With PBE, we obtain for a neutral Ge vacancy in CaRu2Ge2 in I4/mmm (25-atom cell) a near-Fermi-level density of states (DOS, window half-width ≈ 0.4 eV) of 0.671 states/eV per atom.
With PBEsol, we obtain for Cl substituting for S in Zr2CS MAX phase in P63/mmc (25% Cl) a near-Fermi-level density of states (DOS, window half-width ≈ 0.4 eV) of 0.303 states/eV per atom.
With PBEsol, we obtain for Ge replacing Al (Ge(Al)) in Al4CuTi in I4/mmm (25% Ge doping) (remark: doubtful) a near-Fermi-level density of states (DOS, window half-width ≈ 0.4 eV) of 0.426 states/eV per atom.
Calculations on a neutral native Eu interstitial (Eu(i)) in filled skutterudite EuP12Ru4 (34-atom simulation cell) with LDA (remark: doubtful) yield a near-Fermi-level density of states (DOS, window half-width ≈ 0.4 eV) of 0.411 states/eV per atom and a spin polarization around the Fermi energy of 62.36 %.
With PBE, we obtain for In replacing Si (In(Si)) in EuGe2-type calcium disilicide (1 out of 18) a near-Fermi-level density of states (DOS, window half-width ≈ 0.4 eV) of 0.188 states/eV per atom.
Calculations on beta′-AgZn in Pm-3m with PW91 (remark: doubtful) yield a near-Fermi-level density of states (DOS, window half-width ≈ 0.4 eV) of 0.243 states/eV per atom.
With PBE, we obtain for O replacing N (O(N)) in CNVW in R3m (25% O doping) a near-Fermi-level density of states (DOS, window half-width ≈ 0.4 eV) of 0.513 states/eV per atom.
With PW91, we obtain for In replacing Mo (In(Mo)) in MoOSe in P213 (12.5% In doping) a near-Fermi-level density of states (DOS, window half-width ≈ 0.4 eV) of 0.701 states/eV per atom.
With PBEsol, we obtain for CaPb3 in Pm-3m (remark: doubtful) a near-Fermi-level density of states (DOS, window half-width ≈ 0.4 eV) of 0.452 states/eV per atom.
With LDA, we obtain for CaHfIrZn in F-43m a near-Fermi-level density of states (DOS, window half-width ≈ 0.4 eV) of 0.558 states/eV per atom.
Calculations on Ga replacing Al (Ga(Al)) (next to 8 Al, 1 Nb and 3 Ti) in Al6NbTi in C2/m (1 out of 18) with PBEsol yield a near-Fermi-level density of states (DOS, window half-width ≈ 0.4 eV) of 0.317 states/eV per atom.
Calculations on a neutral vacant Cu site (Va(Cu)) in CuGaS2 (copper gallium sulfide) in Pmn21 (32-atom simulation cell) with LDA yield a near-Fermi-level density of states (DOS, window half-width ≈ 0.4 eV) of 0.122 states/eV per atom.
Calculations on Al substituting for Fe (site 5 of 6) in Fe3CoPdNi in P4mm (8.33% Al) with PBEsol yield a near-Fermi-level density of states (DOS, window half-width ≈ 0.4 eV) of 0.906 states/eV per atom, a spin polarization around the Fermi energy of -54.99 %, a net spin magnetisation per cell of 39.19 Bohr magnetons and a maximum local spin moment of 2.876 Bohr magnetons.
With GFN1-xTB (tight binding), we obtain for Ta replacing Nb (Ta(Nb)) in MoNbS4 in Pmma (1 out of 4) a near-Fermi-level density of states (DOS, window half-width ≈ 0.4 eV) of 0.564 states/eV per atom.
Calculations on O8Ta3V in Cmmm with PBEsol yield a near-Fermi-level density of states (DOS, window half-width ≈ 0.4 eV) of 0.402 states/eV per atom, a spin polarization around the Fermi energy of 23.89 % and a maximum local spin moment of 1.807 Bohr magnetons.
With r2SCAN, we obtain for ClCu2N2Sc in P-6m2 (remark: doubtful: the average over energy may be far from the value at the Fermi level itself, and can even change the other way) a near-Fermi-level density of states (DOS, window half-width ≈ 0.4 eV) of 0.773 states/eV per atom.
With PBE, we obtain for V2Al5 in P4/mbm a near-Fermi-level density of states (DOS, window half-width ≈ 0.4 eV) of 0.594 states/eV per atom.
With PBE, we obtain for a neutral Nb-on-Mo antisite (Nb(Mo)) in MoNb in Cmmm ((100)-oriented, in-plane biaxial strain of -1.5%, supercell size 32 atoms) a near-Fermi-level density of states (DOS, window half-width ≈ 0.4 eV) of 0.673 states/eV per atom.
Calculations on a neutral Si-on-Nb antisite in TiNbSi4 in F222 (36-atom cell) with PBE yield a near-Fermi-level density of states (DOS, window half-width ≈ 0.4 eV) of 0.357 states/eV per atom.
With r2SCAN, we obtain for a neutral Zr-on-Ga antisite (Zr(Ga)) in GaZr2 in I4/mcm (24-atom simulation cell) a near-Fermi-level density of states (DOS, window half-width ≈ 0.4 eV) of 0.834 states/eV per atom.
Calculations on a neutral vacant vanadium site (Va(V)) in tetragonal rutile vanadium dioxide (24-atom simulation cell) with PBEsol yield a near-Fermi-level density of states (DOS, window half-width ≈ 0.4 eV) of 0.325 states/eV per atom, a spin polarization around the Fermi energy of 51.84 %, a net spin magnetisation per cell of 2.928 Bohr magnetons and a maximum local spin moment of 0.643 Bohr magnetons.
With optB88-vdW, we obtain for AgAl in P4/mmm a near-Fermi-level density of states (DOS, window half-width ≈ 0.4 eV) of 0.355 states/eV per atom, a ħω_p (directional average) of 8.629 eV, an ω_p (basal plane) of 8.600 eV, a bare c-axis plasma frequency ω_p,c of 8.687 eV, a direction-averaged ρλ of 7.773 10⁻¹⁶ Ω m² and a ρλ perpendicular to the c-axis of 7.685 10⁻¹⁶ Ω m².
Calculations on Cu replacing Ir (Cu(Ir)) in AlIr2Si2 in P-3m1 (8.33% Cu doping) with PBE yield a near-Fermi-level density of states (DOS, window half-width ≈ 0.4 eV) of 0.178 states/eV per atom.
Calculations on CrN (chromium nitride) in I4/mmm with PBEsol (remark: doubtful) yield a near-Fermi-level density of states (DOS, window half-width ≈ 0.4 eV) of 0.632 states/eV per atom.
Calculations on W replacing Sn (W(Sn)) in ReS3SeSn in P3m1 (1 out of 4) with LDA yield a near-Fermi-level density of states (DOS, window half-width ≈ 0.4 eV) of 0.480 states/eV per atom.
With MS2, we obtain for Cd replacing Al (Cd(Al)) in AlC2Ta3 in P63/mmc (25% Cd doping) a near-Fermi-level density of states (DOS, window half-width ≈ 0.4 eV) of 0.275 states/eV per atom.
With r²SCAN+rVV10, we obtain for a neutral Ta-on-Ti antisite (Ta(Ti)) in Si4TaTi in Amm2 (30-atom simulation cell) a near-Fermi-level density of states (DOS, window half-width ≈ 0.4 eV) of 0.394 states/eV per atom.
With PBEsol, we obtain for Hf3InN4 in Pm-3m a near-Fermi-level density of states (DOS, window half-width ≈ 0.4 eV) of 0.274 states/eV per atom.
Calculations on a neutral vacant Cu site (Va(Cu)) in Al2CuIr in Cmme (32-atom simulation cell) with r2SCAN yield a near-Fermi-level density of states (DOS, window half-width ≈ 0.4 eV) of 0.077 states/eV per atom.
With AM05, we obtain for Mg substituting for Ag (site 3 of 8) in Ag12Sn3Sb in Pmm2 (8.33% Mg) a near-Fermi-level density of states (DOS, window half-width ≈ 0.4 eV) of 0.263 states/eV per atom.
With optB88-vdW, we obtain for Pt3Se4Te2 in P3m1 a near-Fermi-level density of states (DOS, window half-width ≈ 0.4 eV) of 0.286 states/eV per atom.
With PBE, we obtain for Al2Ru3SiW3 in P-6 a near-Fermi-level density of states (DOS, window half-width ≈ 0.4 eV) of 0.767 states/eV per atom.